Simulation summary

compound & functional & remark & hop frequency per pathway for crossing the descending step at 25 °C [s⁻¹] & hop frequency per pathway for crossing the descending step at 100 °C [s⁻¹] & hop frequency per pathway for crossing the descending step at 250 °C [s⁻¹] & hop frequency per pathway for crossing the descending step at 400 °C [s⁻¹] \\
\hline
a single Cu adatom at a close-packed step of Ag(100) & transition-state theory on r2SCAN+rVV10 & this method missed its lab check on barriers & 0.0072 & 6.5 & 15000 & 1.1e+06 \\
single Rh adatom at a B-type step on Rh(111) with Co in every other edge site & transition-state theory on r2SCAN+rVV10 with PBEsol's prefactor & this method missed its lab check on barriers; the added element's arrangement is assumed & 5.5 & 1100 & 490000 & 1.4e+07 \\
a single Al adatom at an A step (with a square microfacet) of Al(111) & transition-state theory on r2SCAN+rVV10 & this method missed its lab check on barriers & 210000 & 6.3e+06 & 3e+08 & 2.5e+09 \\
homoepitaxial W adatom at a close-packed step on W(110) & transition-state theory on r2SCAN+rVV10 & this method missed its lab check on barriers; the slab's magnetism may be an artefact & 6.3e-27 & 3.8e-19 & 2.8e-10 & 2.4e-05 \\
isolated Ru atom adsorbed at the B-type ledge of Co(0001) (triangular microfacet geometry) & transition-state theory on r2SCAN+rVV10 with RPBE's prefactor & this method missed its lab check on barriers & 2.7e-10 & 7.2e-06 & 0.80 & 500 \\
stepped Mo(110) with a single Mo adatom and a close-packed step having Sn at every second edge position & transition-state theory on r2SCAN+rVV10 & this method missed its lab check on barriers; the adatom is metastable, as it's lower once it enters or rearranges the surface; the slab's magnetism may be an artefact; the added element's arrangement is assumed & 1.2e-20 & 4.3e-14 & 1.3e-06 & 0.018 \\
a single Ru adatom at a B step (with a triangular microfacet) of Cu(111) & transition-state theory on r2SCAN+rVV10 & this method missed its lab check on barriers; the adatom is metastable, as it's lower once it enters or rearranges the surface & 0.049 & 26 & 34000 & 1.8e+06 \\
lone iridium adatom at an A step on Ir(111) whose edge has nickel in every second site & transition-state theory on RPBE with PBEsol's prefactor & the same calculation in r2SCAN+rVV10 missed its lab check on barriers; the adatom is metastable, as it's lower once it enters or rearranges the surface; the added element's arrangement is assumed & 0.18 & 72 & 68000 & 3e+06 \\
a single Ru adatom at a B step (with a triangular microfacet), with Ag in every third site of its edge, of Ru(0001) & transition-state theory on r2SCAN+rVV10 with PBEsol's prefactor & this method missed its lab check on barriers; the adatom is metastable, as it's lower once it enters or rearranges the surface; the program warned about an electronic state; functionals disagree on its spin; the slab's magnetism may be an artefact; the added element's arrangement is assumed & 0.00013 & 0.25 & 1400 & 170000 \\
lone Co adatom at a square-microfaceted A step on Ni(111) & transition-state theory on RPBE & the same calculation in r2SCAN+rVV10 missed its lab check on barriers & 1100 & 85000 & 1.2e+07 & 1.8e+08 \\
isolated Ru atom adsorbed at the B-type ledge of Pt(111) (triangular microfacet geometry) & transition-state theory on r2SCAN+rVV10 with PBEsol's prefactor & this method missed its lab check on barriers; the slab's magnetism may be an artefact & 20 & 3500 & 1.3e+06 & 3.5e+07 \\